Crystal; System; Functional; Remark; Result
amorphous Al2O3 with 7.2 OH per nm²; "reaction O-H* + InCp → O-In* + CpH (InCp = (cyclopentadienyl)indium) at a full inhibitor layer of aniline (bound by aniline + OH* → C6H6N* + H2O; 4.5 per nm²), less one molecule per cell,, 1.11 nm² cell, gas at 10 Pa"; transition-state theory on r2SCAN+rVV10; "not checked against measurements; one patch of a glass that a learned potential made; the slab has a lower form; with estimated vibrations"; "base-10 logarithm of the per-site net rate in s⁻¹ at 150 °C, assuming no competing reactions -6.0; base-10 logarithm of the per-site net rate in s⁻¹ at 250 °C, assuming no competing reactions -4.9; base-10 logarithm of the per-site net rate in s⁻¹ at 350 °C, assuming no competing reactions -4.0"
amorphous SiO2 with 4.1 OH per nm²; "reaction O-H* + Ru(EtCp)(NC4H4) → O-Ru(EtCp)* + pyrrole (Ru(EtCp)(NC4H4) = (ethylcyclopentadienyl)(pyrrolyl)ruthenium) at a full inhibitor layer of (dimethylamino)trimethylsilane (bound by SiMe3(NMe2) + H* → SiC3H9* + C2H7N; 2.8 per nm²), 1.45 nm² cell, gas at 10 Pa"; transition-state theory on HSE06-D3(BJ)//r2SCAN+rVV10; "not checked against measurements; one patch of a glass that a learned potential made; the slab has a lower form; with estimated vibrations"; "base-10 logarithm of the per-site net rate in s⁻¹ at 150 °C, assuming no competing reactions -10.7; base-10 logarithm of the per-site net rate in s⁻¹ at 250 °C, assuming no competing reactions -8.0; base-10 logarithm of the per-site net rate in s⁻¹ at 350 °C, assuming no competing reactions -6.1"
O-precovered Mo(110) (θ = 0.5 ML, threefold hollows, 2×1 structure); "reaction Hf(NMe2)4 → C8H23HfN4* + H* (by C-H scission, on the surface's metal atoms; Hf(NMe2)4 = tetrakis(dimethylamido)hafnium) at a full inhibitor layer of aniline (bound by aniline → C6H6N* + ½ H2; 3.9 per nm²), 1.82 nm² cell, gas at 10 Pa"; transition-state theory on r2SCAN+rVV10; "not checked against measurements; a product has no bond to the surface, and might desorb; assumes that the H is carried off; the inhibitors move aside, over an unknown barrier; with estimated vibrations"; "base-10 logarithm of the per-site net rate in s⁻¹ at 150 °C, assuming no competing reactions -16.7; base-10 logarithm of the per-site net rate in s⁻¹ at 250 °C, assuming no competing reactions -14.9; base-10 logarithm of the per-site net rate in s⁻¹ at 350 °C, assuming no competing reactions -13.7"
bare (110) face of tungsten; "reaction Si2Cl6 → Si(SiCl3)Cl2* + Cl* at a full inhibitor layer of butanethiol (bound by BuSH → C4H9S* + ½ H2; 6.1 per nm²), 1.48 nm² cell, gas at 10 Pa"; transition-state theory on optB88-vdW//r2SCAN+rVV10; "not checked against measurements; from a constrained structure, not a true saddle; the final products' energy is unknown; the inhibitors move aside, over an unknown barrier; with estimated vibrations"; "base-10 logarithm of the per-site net rate in s⁻¹ at 250 °C, assuming no competing reactions -28.3; base-10 logarithm of the per-site net rate in s⁻¹ at 400 °C, assuming no competing reactions -22.2; base-10 logarithm of the per-site net rate in s⁻¹ at 550 °C, assuming no competing reactions -18.2"
amorphous Ta2O5 surface with 4.7 OH per nm², after Mo(C6H6)2 adsorption via H transfer from O-H* to a C6H6 ligand, giving O-Mo(C6H6)(C6H6·H)*; reaction Mo(C6H6)(C6H6·H)* + H2 → MoH(C6H6)(C6H6·H)* + H* (with that H on an atom that held the fragment), 1.27 nm² cell, gas at 10 Pa; transition-state theory on rev-vdW-DF2//r2SCAN+rVV10; "not checked against measurements; a by-product's leaving isn't counted; a lower path may exist; a product has no bond to the surface, and might desorb; one patch of a glass that a learned potential made; other bonds change too; the product can fall back, so it assumes a further step that takes 1 s; the slab has a lower form; with estimated vibrations"; "base-10 logarithm of the per-site net rate in s⁻¹ at 150 °C, assuming no competing reactions -11.9; base-10 logarithm of the per-site net rate in s⁻¹ at 250 °C, assuming no competing reactions -11.2; base-10 logarithm of the per-site net rate in s⁻¹ at 350 °C, assuming no competing reactions -11.1; base-10 logarithm of the per-site net rate in s⁻¹ at 450 °C, assuming no competing reactions -10.9"
bare (111) face of copper; "reaction Hf(NMe2)4 → Hf(NMe2)3* + NMe2* (Hf(NMe2)4 = tetrakis(dimethylamido)hafnium) at a full inhibitor layer of butanoic acid (bound by nPrCOOH → C4H7O2* + ½ H2; 6.1 per nm²), 1.48 nm² cell, gas at 10 Pa"; transition-state theory on r2SCAN+rVV10; "not checked against measurements; a lower path may exist; a structure isn't fully relaxed; from a constrained structure, not a true saddle; the final products' energy is unknown; the inhibitors move aside, over an unknown barrier; with estimated vibrations"; "base-10 logarithm of the per-site net rate in s⁻¹ at 150 °C, assuming no competing reactions -72.5; base-10 logarithm of the per-site net rate in s⁻¹ at 250 °C, assuming no competing reactions -59.7; base-10 logarithm of the per-site net rate in s⁻¹ at 350 °C, assuming no competing reactions -50.9"
rutile SnO2(110) terminated by 4.7 terminal and 4.7 bridging OH groups per nm²; "reaction O-[C3H9Si]* + MoO2Cl2 → O-MoOCl2(O[C3H9Si])* at a full inhibitor layer of (dimethylamino)trimethylsilane (bound by SiMe3(NMe2) + H* → SiC3H9* + C2H7N; 2.3 per nm²), less one molecule per cell,, 1.29 nm² cell, gas at 10 Pa"; transition-state theory on HSE06-D3(BJ)//r2SCAN+rVV10; "not checked against measurements; a structure isn't fully relaxed; from a constrained structure, not a true saddle; sensitive to the slab's thickness; the product can fall back, so it assumes a further step that takes 1 s; with estimated vibrations"; "base-10 logarithm of the per-site net rate in s⁻¹ at 250 °C, assuming no competing reactions -10.5; base-10 logarithm of the per-site net rate in s⁻¹ at 400 °C, assuming no competing reactions -8.2; base-10 logarithm of the per-site net rate in s⁻¹ at 550 °C, assuming no competing reactions -7.9"
amorphous HfO2 with 6.7 OH per nm²; "reaction HfCl4 → HfCl3* + Cl* at a full inhibitor layer of FC6H4NH2 (bound by FC6H4NH2 + OH* → C6H5NF* + H2O; 3.3 per nm²), less one molecule per cell,, 1.19 nm² cell, gas at 10 Pa"; transition-state theory on HSE06-D3(BJ)//r2SCAN+rVV10; "not checked against measurements; one patch of a glass that a learned potential made; the product can fall back, so it assumes a further step that takes 1 s; with estimated vibrations"; "base-10 logarithm of the per-site net rate in s⁻¹ at 150 °C, assuming no competing reactions -9.4; base-10 logarithm of the per-site net rate in s⁻¹ at 250 °C, assuming no competing reactions -7.5; base-10 logarithm of the per-site net rate in s⁻¹ at 350 °C, assuming no competing reactions -6.1"
bare (111) face of iridium; reaction Ru(EtCp)2 → Ru(EtCp)* + EtCp* (Ru(EtCp)2 = bis(ethylcyclopentadienyl)ruthenium), 1.02 nm² cell, gas at 10 Pa; transition-state theory on r2SCAN+rVV10; "this method missed its lab check on sticking probabilities; a higher saddle may lie on the way; crowded by its periodic images; the adsorbed molecule has a nearly broken bond"; "base-10 logarithm of the per-site net rate in s⁻¹ at 150 °C, assuming no competing reactions 4.2; base-10 logarithm of the per-site net rate in s⁻¹ at 250 °C, assuming no competing reactions 4.1; base-10 logarithm of the per-site net rate in s⁻¹ at 350 °C, assuming no competing reactions 3.9; base-10 logarithm of the per-site net rate in s⁻¹ at 450 °C, assuming no competing reactions 3.7"
a-Si3N4 slab terminated by NH2 (4.3 nm⁻²) and NH (4.3 nm⁻²); "reaction N-H* + HfCl4 → N-HfCl3* + HCl at a full inhibitor layer of pinacolborane (bound by HBpin + H* → BC6H12O2* + H2; 1.7 per nm²), less one molecule per cell,, 1.16 nm² cell, gas at 10 Pa"; transition-state theory on rev-vdW-DF2//r2SCAN+rVV10; "not checked against measurements; its edge-sharing tetrahedra may be unusually reactive; one patch of a glass that a learned potential made; the slab has a lower form; with estimated vibrations"; "base-10 logarithm of the per-site net rate in s⁻¹ at 150 °C, assuming no competing reactions 2.6; base-10 logarithm of the per-site net rate in s⁻¹ at 250 °C, assuming no competing reactions 4.1; base-10 logarithm of the per-site net rate in s⁻¹ at 350 °C, assuming no competing reactions 4.1"
bare TiN(100); reaction Ru(EtCp)(NC4H4) → Ru(EtCp)* + NC4H4* (Ru(EtCp)(NC4H4) = (ethylcyclopentadienyl)(pyrrolyl)ruthenium), 1.16 nm² cell, gas at 10 Pa; transition-state theory on rev-vdW-DF2//r2SCAN+rVV10; "this method missed its lab check on sticking probabilities; a higher saddle may lie on the way; a lower, reacted state exists; an approximate top, which may be no true saddle; with estimated vibrations"; "base-10 logarithm of the per-site net rate in s⁻¹ at 150 °C, assuming no competing reactions -0.3; base-10 logarithm of the per-site net rate in s⁻¹ at 250 °C, assuming no competing reactions 1.0; base-10 logarithm of the per-site net rate in s⁻¹ at 350 °C, assuming no competing reactions 0.7; base-10 logarithm of the per-site net rate in s⁻¹ at 450 °C, assuming no competing reactions 0.4"
model native oxide of Mo: a-MoO3, 4.1 OH nm⁻²; "reaction [C5H4N]H* + Ru(EtCp)2 → [C5H4N]Ru(EtCp)* + EtCpH (Ru(EtCp)2 = bis(ethylcyclopentadienyl)ruthenium) at a full inhibitor layer of pyridine (bound by pyridine → C5H4N* + H*; 2.0 per nm²), less one molecule per cell,, 1.46 nm² cell, gas at 10 Pa"; transition-state theory on optB88-vdW//r2SCAN+rVV10; "not checked against measurements; a structure isn't fully relaxed; from a constrained structure, not a true saddle; one patch of a glass that a learned potential made; the separated products may be too high; with estimated vibrations"; "base-10 logarithm of the per-site net rate in s⁻¹ at 150 °C, assuming no competing reactions -24.0; base-10 logarithm of the per-site net rate in s⁻¹ at 250 °C, assuming no competing reactions -19.6; base-10 logarithm of the per-site net rate in s⁻¹ at 350 °C, assuming no competing reactions -16.6"
hydroxyl-covered hexagonal La2O3(0001) (OH coverage 10.0 nm⁻²); "reaction [C4H9S]* + HfCl4 → Cl* + [C4H9S]HfCl3 at a full inhibitor layer of butanethiol (bound by BuSH + OH* → C4H9S* + H2O; 5.8 per nm²), less one molecule per cell,, 1.20 nm² cell, gas at 10 Pa"; transition-state theory on optB88-vdW//r2SCAN+rVV10; "not checked against measurements; from a constrained structure, not a true saddle; other bonds change too; the slab has a lower form; the surface has many forms, and lower ones may exist; the true top may be higher; with estimated vibrations"; "base-10 logarithm of the per-site net rate in s⁻¹ at 150 °C, assuming no competing reactions -5.3; base-10 logarithm of the per-site net rate in s⁻¹ at 250 °C, assuming no competing reactions -4.8; base-10 logarithm of the per-site net rate in s⁻¹ at 350 °C, assuming no competing reactions -4.4"
bare CoSi2(111), ending in a Si-Co-Si trilayer; "reaction Hf(NMe2)4 → C8H23HfN4* + H* (by C-H scission; Hf(NMe2)4 = tetrakis(dimethylamido)hafnium) at a full inhibitor layer of aniline (bound by aniline → C6H6N* + H*; 3.6 per nm²), 1.10 nm² cell, gas at 10 Pa"; transition-state theory on rev-vdW-DF2//r2SCAN+rVV10; "not checked against measurements; from a constrained structure, not a true saddle; the final products' energy is unknown; with estimated vibrations"; "base-10 logarithm of the per-site net rate in s⁻¹ at 150 °C, assuming no competing reactions -48.6; base-10 logarithm of the per-site net rate in s⁻¹ at 250 °C, assuming no competing reactions -41.0; base-10 logarithm of the per-site net rate in s⁻¹ at 350 °C, assuming no competing reactions -35.8"
a-WO3 with 4.1 OH/nm² (W native oxide model); "reaction [C4H9O3P]H* + HfCl4 → [C4H9O3P]HfCl3* + HCl at a full inhibitor layer of butylphosphonic acid (bound by BuPO3H2 + OH* → PC4H10O3* + H2O; 1.4 per nm²), 1.46 nm² cell, gas at 10 Pa"; transition-state theory on optB88-vdW//r2SCAN+rVV10; "not checked against measurements; an unconfirmed saddle; one patch of a glass that a learned potential made; with estimated vibrations"; "base-10 logarithm of the per-site net rate in s⁻¹ at 150 °C, assuming no competing reactions 4.2; base-10 logarithm of the per-site net rate in s⁻¹ at 250 °C, assuming no competing reactions 4.1; base-10 logarithm of the per-site net rate in s⁻¹ at 350 °C, assuming no competing reactions 4.1"
bare cubic TaN(100), distorted; "reaction [C2H3O2]* + Ta(NMe2)5 → NMe2* + [C2H3O2]Ta(NMe2)4* (Ta(NMe2)5 = pentakis(dimethylamido)tantalum) at a full inhibitor layer of acetic acid (bound by AcOH → C2H3O2* + ½ H2; 5.2 per nm²), 1.54 nm² cell, gas at 10 Pa"; transition-state theory on r2SCAN+rVV10; "not checked against measurements; a structure isn't fully relaxed; from a constrained structure, not a true saddle; its electronic state is in doubt; the final products' energy is unknown; the ideal slab's distortion is peculiar to this cell; with estimated vibrations"; "base-10 logarithm of the per-site net rate in s⁻¹ at 150 °C, assuming no competing reactions -47.1; base-10 logarithm of the per-site net rate in s⁻¹ at 250 °C, assuming no competing reactions -39.2; base-10 logarithm of the per-site net rate in s⁻¹ at 350 °C, assuming no competing reactions -33.8"
hydroxylated monoclinic ZrO2(-111), with 4.5 bridging OH per nm², carrying the product of O-H* + RuCpEt(CO)2 → O-RuEt(CO)2* + CpH; reaction RuEt(CO)2* + H2 → RuH(CO)2* + C2H6, 1.33 nm² cell, gas at 10 Pa; transition-state theory on r2SCAN+rVV10; "not checked against measurements; a higher saddle may lie on the way; the reference surface relaxed to a lower form"; "base-10 logarithm of the per-site net rate in s⁻¹ at 150 °C, assuming no competing reactions -4.5; base-10 logarithm of the per-site net rate in s⁻¹ at 250 °C, assuming no competing reactions -3.3; base-10 logarithm of the per-site net rate in s⁻¹ at 350 °C, assuming no competing reactions -2.4; base-10 logarithm of the per-site net rate in s⁻¹ at 450 °C, assuming no competing reactions -1.8"
Si(100)-(2×1), with one OH and one H on each dimer, and every OH on the same side of the row; "reaction Ru(tmm)(CO)3 → Ru(tmm)(CO)2* + CO (Ru(tmm)(CO)3 = tricarbonyl(trimethylenemethane)ruthenium) at a full inhibitor layer of (dimethylamino)trimethylsilane (bound by SiMe3(NMe2) + H* → SiC3H9* + C2H7N; 3.4 per nm²), less one molecule per cell,, 1.18 nm² cell, gas at 10 Pa"; transition-state theory on HSE06-D3(BJ)//r2SCAN+rVV10; "not checked against measurements; from a constrained structure, not a true saddle; with estimated vibrations"; "base-10 logarithm of the per-site net rate in s⁻¹ at 150 °C, assuming no competing reactions -15.8; base-10 logarithm of the per-site net rate in s⁻¹ at 250 °C, assuming no competing reactions -12.8; base-10 logarithm of the per-site net rate in s⁻¹ at 350 °C, assuming no competing reactions -10.8"
native cobalt oxide, modelled as wurtzite CoO(0001) with 5.7 bridging OH/nm²; reaction RuCpEt(CO)2 → Ru(C5H5)(CO)2* + Et* (RuCpEt(CO)2 = dicarbonyl(cyclopentadienyl)(ethyl)ruthenium), 1.40 nm² cell, gas at 10 Pa; transition-state theory on HSE06-D3(BJ)//r2SCAN+rVV10; "r2SCAN+rVV10 missed its lab check on sticking probabilities; a lower path may exist; the product can fall back, so it assumes a further step that takes 1 s; the saddle may be that of another motion; with estimated vibrations"; "base-10 logarithm of the per-site net rate in s⁻¹ at 150 °C, assuming no competing reactions -34.3; base-10 logarithm of the per-site net rate in s⁻¹ at 250 °C, assuming no competing reactions -30.6; base-10 logarithm of the per-site net rate in s⁻¹ at 350 °C, assuming no competing reactions -28.1; base-10 logarithm of the per-site net rate in s⁻¹ at 450 °C, assuming no competing reactions -26.3"
bare (0001) face of ruthenium; "reaction Hf(NMe2)4 → Hf(NMe2)3* + NMe2* (Hf(NMe2)4 = tetrakis(dimethylamido)hafnium) at a full inhibitor layer of diethyl disulfide (bound by Et2S2 → 2 C2H5S*; 2.5 per nm²), less one molecule per cell,, 1.57 nm² cell, gas at 10 Pa"; transition-state theory on r2SCAN+rVV10; "not checked against measurements; the product can fall back, so it assumes a further step that takes 1 s; with estimated vibrations"; "base-10 logarithm of the per-site net rate in s⁻¹ at 150 °C, assuming no competing reactions -3.6; base-10 logarithm of the per-site net rate in s⁻¹ at 250 °C, assuming no competing reactions -6.7; base-10 logarithm of the per-site net rate in s⁻¹ at 350 °C, assuming no competing reactions -8.8"
Ge(100)-(2×1), with one H on each dimer atom; reaction Si2H6 → SiH3* + SiH3*, 1.28 nm² cell, gas at 10 Pa; transition-state theory on HSE06-D3(BJ)//r2SCAN+rVV10; "r2SCAN+rVV10 missed its lab check on sticking probabilities; a lower path may exist; the product can fall back, so it assumes a further step that takes 1 s; with estimated vibrations"; "base-10 logarithm of the per-site net rate in s⁻¹ at 150 °C, assuming no competing reactions -23.5; base-10 logarithm of the per-site net rate in s⁻¹ at 250 °C, assuming no competing reactions -20.1; base-10 logarithm of the per-site net rate in s⁻¹ at 350 °C, assuming no competing reactions -18.6; base-10 logarithm of the per-site net rate in s⁻¹ at 450 °C, assuming no competing reactions -17.6"